Calculated properties

compound	space group	case	method	remark	result
ordered Mg₀.₈₇₅Zn₀.₁₂₅O	No. 123	neutral vacant Mg site (site 4 of 4), supercell size: 32 atoms	MN15	-	computed largest eigenvalue gap in the neighborhood of the Fermi level 5.513 eV; computed E_gap (HOMO-LUMO) 0.000 eV
ScPt₂	No. 70	-	GGA-PBEsol	-	density of states within about 0.4 eV of the Fermi energy 0.350 states/eV per atom
MgCd₂ZnO₄	No. 10	-	r²SCAN	-	a 5.451 angstrom; lattice constant b 3.147 angstrom; c lattice constant 5.553 angstrom
LaUAs₂	No. 123	-	GGA-PBEsol	without LO-TO splitting	highest phonon wavenumber at q = 0 (without LO–TO splitting) 215 cm-1
Rb₂LiCoCl₆ (112̄0) surface	No. 164	13.7 Å thick film	GGA-PBEsol	-	CBM depth below vacuum 4.9 eV
TaTi₂SiC₄ (112̄0) surface	No. 156	4.9 Å thick film	r²SCAN	-	specific surface energy 2.0 J m-2
AgBi₃Te₄	No. 139	-	r²SCAN	-	density of states within about 0.4 eV of the Fermi energy 0.484 states/eV per atom
KTlCl₂	No. 166	neutral vacant Tl site, supercell size: 28 atoms	r²SCAN	-	computed largest eigenvalue gap in the neighborhood of the Fermi level 4.303 eV; computed E_gap (HOMO-LUMO) 0.000 eV
MoRh₃Al₂	No. 123	-	GGA-PBEsol	-	elastic stiffness coefficient c33 353.2 GPa; elastic stiffness coefficient c44 159.5 GPa; ν (Hill average) 0.263; aggregate compressional wave velocity VP 6.682 km/s; aggregate shear-wave velocity VS 3.790 km/s; Debye temperature ΘD from the average sound velocity 527.0 K
BaCaIr2N2	P-4m2	Na substituting for Ca, 1 in 4	PET-OMat-S (machine-learned potential)	-	substitutional energy 2.2 eV
xenotime-type dysprosium arsenate	-	-	HSE06	-	net magnetization 0.8 μB per atom
Ni3Cu2Ga	Cmmm	-	SOGGA	-	density of states within about 0.4 eV of the Fermi energy 0.720 states/eV per atom
SbSe₂	No. 12	atomically thin sheet, 4L	HSE12s	-	computed smallest direct gap 1.595 eV
Co₃Al (1 1 0) surface	No. 225	4.0 Å thick film	GGA-PBEsol	-	electron work function 4.8 eV
Ca₂Ag (1 0 1) surface	No. 140	12.2 Å thick film	LDA	-	electron work function 2.1 eV
Cd₂ZnSeTe₂	No. 8	-	LDA	-	reciprocal of the direction-averaged inverse hole effective mass 0.132 m_e